## tin incorporated on nickel sites at the Σ9 symmetric tilt GB (plane (221), rotation axis [1-10]) in CsCl-type NiAl, 4.06 solute atoms per nm²
r²SCAN results
remark: a lower structure may exist
min. Sn-Ni interatomic distance, d_min: 2.53 Å
min. Sn-Al interatomic distance, d_min: 2.64 Å
Bader-analysis charge state of the tin solute (negative = electrons gained): -0.78 e
segregation-induced normal expansion of the grain boundary, relative to the undecorated boundary: 0.62 Å